First-principles data

[GGA-PBEsol] double perovskite Ba2CdTeO6, neutral Ba-site vacancy (V_Ba), simulation box of 30 atoms: total magnetic moment per cell = 2 Bohr magnetons, largest atomic spin magnetic moment = 0.138 Bohr magnetons
[GGA-PBEsol] NbRu4CuAl4 (space group Amm2): D(E) averaged from about 0.4 eV below to about 0.4 eV above E_F = 0.351 states/eV per atom
[optPBE-vdW] InGa3N2Sb2 (space group R3m), neutral antisite Sb on the In sublattice (Sb_In), simulation box of 32 atoms: D(E) averaged from about 0.4 eV below to about 0.4 eV above E_F = 0.218 states/eV per atom
[r²SCAN] Sc2Ni6B (space group Fm-3m): calculated energy gap = 0.00 eV
[MACE-MPA-0 (machine-learned potential)] Ca2Cu3Zn (space group P63/mmc): softest optical mode frequency at q = 0 (negative if unstable) = 74.16 cm-1
[GGA-PBEsol] PbPo (space group Fm-3m), neutral O in an interstitial position (O_i), simulation box of 32 atoms: calculated maximum bandgap in the neighbourhood of the Fermi energy = 0.456 eV, calculated E_gap (HOMO-LUMO) = 0.000 eV
[HSE06+D3(BJ)] NbSe2 (space group P63/mmc), Pd at the Nb position (Pd_Nb) (site 2 of 2), 1 out of 16 (remark: doubtful: the cells may differ in a second way, such as a distortion that only some of them made, so their differences needn't come from the stated change): D(E) averaged from about 0.4 eV below to about 0.4 eV above E_F = 0.365 states/eV per atom
[HSE] Cd2HgS3 (space group Cmc21), (100) face, film thickness 6.2 Å: calculated E_g^dir = 2.547 eV
[DFT-LDA] monoclinic LaTaO4, S at the O position (S_O) (site 4 of 4), 1 out of 16 (remark: doubtful: it includes the strain energy of another functional's geometry): energy of substitution = 3.99 eV
[r²SCAN] PbC2N2S2 (space group C2/c), neutral antisite N on the C sublattice (N_C), simulation box of 28 atoms: total magnetic moment per cell = 1 Bohr magnetons, largest atomic spin magnetic moment = 0.698 Bohr magnetons
[HSE] Co2FeSi (space group Fm-3m), Ir substituting for Co, 1 in 16: D(E) averaged from about 0.4 eV below to about 0.4 eV above E_F = 0.115 states/eV per atom, spin polarization near the Fermi level = 99.85 %, total magnetic moment per cell = 48 Bohr magnetons, largest atomic spin magnetic moment = 3.351 Bohr magnetons
[SevenNet-0 (machine-learned potential)] YSc2Pd3 (space group P4/mmm): modulus of rigidity (Hill average) = 15.82 GPa, VRH Young's modulus = 45.16 GPa, elastic tensor component C11 = 110.9 GPa, elastic tensor component C12 = 95.56 GPa, elastic tensor component C13 = 97.42 GPa, elastic tensor component C33 = 128.6 GPa
[HSE06+D3(BJ)] BiSb3As4Se4 (space group Cm): calculated energy gap = 0.00 eV
[GGA-PBEsol] SrPO3F (space group P21/c), S substituting for F, 1 in 4: energy of substitution = 5.36 eV
[SOGGA11] Bi2Sb2SeTe5 (space group C2/m), neutral Bi-site vacancy (V_Bi), 30 atoms per supercell, pure elements as reference (remark: doubtful: it includes the strain energy of another functional's geometry): formation energy E_f = 2.88 eV
[r²SCAN] BaSrGa6AlIn (space group Imm2): crystallographic density D_x = 5.691 g/cm^3, nearest-neighbor distance averaged over all atoms = 2.803 Å, lattice parameter along the a axis = 6.460 Å, lattice parameter b = 6.464 Å, lattice constant c = 21.94 Å, mean interatomic distance between aluminum and its 5 nearest neighbouring atoms = 2.628 Å